Simulation summary

- a shorted capacitor of polar (Pca21) HfO2 (001) between LaO-ended LaNiO3(001) electrodes, 8 cation planes thick, cubic perovskite LaNiO3 strained to fit the film, abrupt single-domain model, polarization counted from cubic fluorite, planes counted from the interface that the polarization points away from: r2SCAN+rVV10 (remark: not checked against measurements; the electrode is strained by up to 6.6%; an electrode reconstructed) density of states at the Fermi level in cation plane 7 7.7e-05 per eV per cation, density of states at the Fermi level in cation plane 8 0.0024 per eV per cation
- orthorhombic (Pca2_1) Hf$_{0.5}$Zr$_{0.5}$O$_2$(001) ferroelectric capacitor with W(110) electrodes at zero bias, 8 cation planes thick, ordered alloy, bcc W strained to fit the film, abrupt single-domain model, polarization counted from cubic fluorite, polarized from bottom to top, with one O moved from the film's outermost layer into the electrode at the top interface, one per 79 Å², neutral cell, planes counted from the interface that the polarization points away from: r2SCAN+rVV10 (remark: not checked against measurements) density of states at the Fermi level in cation plane 7 0.0074 per eV per cation, density of states at the Fermi level in cation plane 8 0.17 per eV per cation
- shorted KNbO$_3$-based FeCAP (P4mm phase, (001) orientation) with Ag(001) electrodes, 16 cation planes thick, ending in NbO2 below and KO above, fcc Ag strained to fit the film, abrupt single-domain model, polarized toward the top interface, reached by spontaneous reversal from the opposite polarity, planes counted from the interface that the polarization points away from: r2SCAN+rVV10 (remark: not checked against measurements) density of states at the Fermi level in cation plane 7 0.0051 per eV per cation, density of states at the Fermi level in cation plane 8 3.4e-05 per eV per cation, density of states at the Fermi level in cation plane 9 8.5e-05 per eV per cation, density of states at the Fermi level in cation plane 10 6.5e-07 per eV per cation, density of states at the Fermi level in cation plane 11 1.1e-05 per eV per cation, density of states at the Fermi level in cation plane 12 2e-07 per eV per cation
- ferroelectric o-phase (Pca21) Hf$_{0.5}$Zr$_{0.5}$O$_2$ (001) layer between two grounded Ta-terminated TaN (111) contacts, 8 cation planes thick, ordered alloy, rock-salt TaN strained to fit the film, abrupt single-domain model, polarization counted from cubic fluorite, polarized from bottom to top, with one O vacancy in the outermost layer at the top interface, one per 79 Å², neutral cell, planes counted from the interface that the polarization points away from: r2SCAN+rVV10 (remark: not checked against measurements; an electrode reconstructed) density of states at the Fermi level in cation plane 7 0.0095 per eV per cation, density of states at the Fermi level in cation plane 8 0.16 per eV per cation
- orthorhombic (Pca2_1) HfO$_2$(001) ferroelectric capacitor with Al(111) electrodes at zero bias, 8 cation planes thick, fcc Al strained to fit the film, abrupt single-domain model, polarization counted from cubic fluorite, planes counted from the interface that the polarization points away from: r2SCAN+rVV10 (remark: not checked against measurements; the electrode is strained by up to 7.3%) density of states at the Fermi level in cation plane 7 0.012 per eV per cation, density of states at the Fermi level in cation plane 8 0.27 per eV per cation
- short-circuited capacitor of tetragonal P4mm BaTiO$_3$(001) with Ru-terminated RuAl(001) electrodes, 16 cation planes thick, ending in TiO2 below and BaO above, CsCl-type RuAl strained to fit the film, abrupt single-domain model, polarized toward the top interface, planes counted from the interface that the polarization points away from: r2SCAN+rVV10 (remark: not checked against measurements; the electrode is strained by up to 5.9%) density of states at the Fermi level in cation plane 7 0.00018 per eV per cation, density of states at the Fermi level in cation plane 8 4.4e-06 per eV per cation, density of states at the Fermi level in cation plane 9 0.00049 per eV per cation, density of states at the Fermi level in cation plane 10 2.3e-05 per eV per cation, density of states at the Fermi level in cation plane 11 0.0033 per eV per cation, density of states at the Fermi level in cation plane 12 0.00018 per eV per cation
- wurtzite AlN (0001) film sandwiched between short-circuited NbO$_2$-terminated SrNbO$_3$(001) electrodes, 8 cation planes thick, cubic perovskite SrNbO3 strained to fit the film, abrupt single-domain model, planes counted from the interface that the polarization points away from: r2SCAN+rVV10 (remark: not checked against measurements; the electrode is strained by up to 5.7%; an electrode reconstructed) density of states at the Fermi level in cation plane 7 0.0017 per eV per cation, density of states at the Fermi level in cation plane 8 0.0091 per eV per cation
- shorted SrIrO$_3$(001)/KNbO$_3$(001)/SrIrO$_3$(001) MFM stack (tetragonal P4mm ferroelectric, SrO electrode termination), 17 cation planes thick, ending in NbO2, cubic perovskite SrIrO3 strained to fit the film, abrupt single-domain model, planes counted from the interface that the polarization points away from: r2SCAN+rVV10 (remark: not checked against measurements) density of states at the Fermi level in cation plane 7 0.020 per eV per cation, density of states at the Fermi level in cation plane 8 0.00072 per eV per cation, density of states at the Fermi level in cation plane 9 0.080 per eV per cation, density of states at the Fermi level in cation plane 10 0.0022 per eV per cation, density of states at the Fermi level in cation plane 11 0.22 per eV per cation, density of states at the Fermi level in cation plane 12 0.0046 per eV per cation
- orthorhombic (Pca2_1) HfO$_2$(001) ferroelectric capacitor with Cu(111) electrodes at zero bias, 8 cation planes thick, fcc Cu strained to fit the film, abrupt single-domain model, polarization counted from cubic fluorite, planes counted from the interface that the polarization points away from: r2SCAN+rVV10 (remark: not checked against measurements; the electrode is strained by up to 5.3%) density of states at the Fermi level in cation plane 7 0.0057 per eV per cation, density of states at the Fermi level in cation plane 8 0.12 per eV per cation
- orthorhombic (Pca2_1) Hf$_{0.5}$Zr$_{0.5}$O$_2$(001) ferroelectric capacitor with Mo(110) electrodes at zero bias, 8 cation planes thick, ordered alloy, bcc Mo strained to fit the film, abrupt single-domain model, polarization counted from cubic fluorite, with 1/2 O added for each outermost cation at its top interface, polarized away from the top interface, planes counted from the interface that the polarization points away from: r2SCAN+rVV10 (remark: not checked against measurements) density of states at the Fermi level in cation plane 7 0.0088 per eV per cation, density of states at the Fermi level in cation plane 8 0.17 per eV per cation
- a shorted capacitor of tetragonal (P4mm) BaTiO3 (001) between Pt(001) electrodes, 16 cation planes thick, ending in TiO2 below and BaO above, fcc Pt strained to fit the film, abrupt single-domain model, polarized toward the top interface, reached by spontaneous reversal from the opposite polarity, planes counted from the interface that the polarization points away from: r2SCAN+rVV10 (remark: not checked against measurements) density of states at the Fermi level in cation plane 7 7.8e-06 per eV per cation, density of states at the Fermi level in cation plane 8 9.7e-08 per eV per cation, density of states at the Fermi level in cation plane 9 3.5e-06 per eV per cation, density of states at the Fermi level in cation plane 10 4.8e-08 per eV per cation, density of states at the Fermi level in cation plane 11 3.9e-05 per eV per cation, density of states at the Fermi level in cation plane 12 1.1e-06 per eV per cation
- a shorted capacitor of wurtzite AlN (0001) between W(110) electrodes, 8 cation planes thick, bcc W strained to fit the film, abrupt single-domain model, planes counted from the interface that the polarization points away from: r2SCAN+rVV10 (remark: not checked against measurements) density of states at the Fermi level in cation plane 7 0.0038 per eV per cation, density of states at the Fermi level in cation plane 8 0.021 per eV per cation
- shorted SrRuO$_3$(001)/BaTiO$_3$(001)/SrRuO$_3$(001) MFM stack (tetragonal P4mm ferroelectric, RuO$_2$ electrode termination), 17 cation planes thick, ending in BaO, cubic perovskite SrRuO3 strained to fit the film, abrupt single-domain model, planes counted from the interface that the polarization points away from: r2SCAN+rVV10 (remark: not checked against measurements) density of states at the Fermi level in cation plane 7 9.9e-07 per eV per cation, density of states at the Fermi level in cation plane 8 1.7e-06 per eV per cation, density of states at the Fermi level in cation plane 9 1.4e-07 per eV per cation, density of states at the Fermi level in cation plane 10 1.3e-05 per eV per cation, density of states at the Fermi level in cation plane 11 1.4e-06 per eV per cation, density of states at the Fermi level in cation plane 12 0.00022 per eV per cation
- short-circuited Al(111)/wurtzite Al$_{0.67}$Sc$_{0.33}$N(0001)/Al(111) capacitor, 8 cation planes thick, ordered alloy with zigzag chains of the rarer cation, fcc Al strained to fit the film, abrupt single-domain model, with 1/3 F added for each outermost cation at its top interface, polarized away from the top interface, planes counted from the interface that the polarization points away from: r2SCAN+rVV10 (remark: not checked against measurements; an electrode reconstructed) density of states at the Fermi level in cation plane 7 0.0054 per eV per cation, density of states at the Fermi level in cation plane 8 0.035 per eV per cation
- ferroelectric o-phase (Pca21) Hf$_{0.5}$Zr$_{0.5}$O$_2$ (001) layer between two grounded Ti-terminated TiN (111) contacts, 8 cation planes thick, ordered alloy, rock-salt TiN strained to fit the film, abrupt single-domain model, polarization counted from cubic fluorite, polarized from bottom to top, with one O vacancy between cation planes 6 and 7 from the bottom, on a site that is fourfold in the bulk, one per 79 Å², neutral cell, planes counted from the interface that the polarization points away from: r2SCAN+rVV10 (remark: not checked against measurements; the film became distorted at an interface) density of states at the Fermi level in cation plane 7 0.11 per eV per cation, density of states at the Fermi level in cation plane 8 0.33 per eV per cation
- orthorhombic (Pca2_1) Hf$_{0.5}$Zr$_{0.5}$O$_2$(001) ferroelectric capacitor with Ni(110) electrodes at zero bias, 8 cation planes thick, ordered alloy, fcc Ni strained to fit the film, abrupt single-domain model, polarization counted from cubic fluorite, planes counted from the interface that the polarization points away from: r2SCAN+rVV10 (remark: not checked against measurements) density of states at the Fermi level in cation plane 7 0.0033 per eV per cation, density of states at the Fermi level in cation plane 8 0.062 per eV per cation
- metal-ferroelectric-metal stack of (001)-oriented Pca2_1 Hf$_{0.5}$Zr$_{0.5}$O$_2$ and Si-terminated CoSi$_2$(001) at zero bias, 10 cation planes thick, ordered alloy, fluorite-type CoSi2 strained to fit the film, abrupt single-domain model, polarization counted from cubic fluorite, planes counted from the interface that the polarization points away from: r2SCAN+rVV10 (remark: not checked against measurements; the electrode is strained by up to 5.1%) density of states at the Fermi level in cation plane 7 2.7e-05 per eV per cation, density of states at the Fermi level in cation plane 8 0.00037 per eV per cation, density of states at the Fermi level in cation plane 9 0.0048 per eV per cation, density of states at the Fermi level in cation plane 10 0.14 per eV per cation
- TaN(001)/Pca2_1-HfO$_2$(001)/TaN(001) capacitor under short-circuit boundary conditions, 8 cation planes thick, rock-salt TaN strained to fit the film, abrupt single-domain model, polarization counted from cubic fluorite, planes counted from the interface that the polarization points away from: r2SCAN+rVV10 (remark: not checked against measurements; the electrode is strained by up to 6.4%; an electrode reconstructed) density of states at the Fermi level in cation plane 7 0.0068 per eV per cation, density of states at the Fermi level in cation plane 8 0.084 per eV per cation
- short-circuited Rh(111)/wurtzite AlN(0001)/Rh(111) capacitor, 8 cation planes thick, fcc Rh strained to fit the film, abrupt single-domain model, planes counted from the interface that the polarization points away from: r2SCAN+rVV10 (remark: not checked against measurements) density of states at the Fermi level in cation plane 7 0.0065 per eV per cation, density of states at the Fermi level in cation plane 8 0.017 per eV per cation
- short-circuited NiSi$_2$(111)/ZnO(0001)/NiSi$_2$(111) capacitor with a wurtzite film and Si-terminated electrodes, 8 cation planes thick, fluorite-type NiSi2 strained to fit the film, abrupt single-domain model, planes counted from the interface that the polarization points away from: r2SCAN+rVV10 (remark: not checked against measurements) density of states at the Fermi level in cation plane 7 0.0060 per eV per cation, density of states at the Fermi level in cation plane 8 0.048 per eV per cation
- shorted PbTiO$_3$-based FeCAP (P4mm phase, (001) orientation) with Pt(001) electrodes, 17 cation planes thick, ending in TiO2, fcc Pt strained to fit the film, abrupt single-domain model, with Sn in place of all the outermost cations at its top interface, polarized away from the top interface, planes counted from the interface that the polarization points away from: r2SCAN+rVV10 (remark: not checked against measurements) density of states at the Fermi level in cation plane 7 4.5e-06 per eV per cation, density of states at the Fermi level in cation plane 8 5e-07 per eV per cation, density of states at the Fermi level in cation plane 9 2.2e-06 per eV per cation, density of states at the Fermi level in cation plane 10 1.3e-06 per eV per cation, density of states at the Fermi level in cation plane 11 3.5e-05 per eV per cation, density of states at the Fermi level in cation plane 12 1.9e-05 per eV per cation
- a shorted capacitor of wurtzite ZnO (0001) between O-ended RuO2(101) electrodes, 8 cation planes thick, rutile RuO2 strained to fit the film, abrupt single-domain model, planes counted from the interface that the polarization points away from: r2SCAN+rVV10 (remark: not checked against measurements) density of states at the Fermi level in cation plane 7 0.0016 per eV per cation, density of states at the Fermi level in cation plane 8 0.014 per eV per cation
- short-circuited Mo(110)/wurtzite AlN(0001)/Mo(110) capacitor, 8 cation planes thick, bcc Mo strained to fit the film, abrupt single-domain model, polarized from bottom to top, with one N moved from the film's outermost layer into the electrode at the bottom interface, one per 42 Å², neutral cell, planes counted from the interface that the polarization points away from: r2SCAN+rVV10 (remark: not checked against measurements) density of states at the Fermi level in cation plane 7 0.0048 per eV per cation, density of states at the Fermi level in cation plane 8 0.027 per eV per cation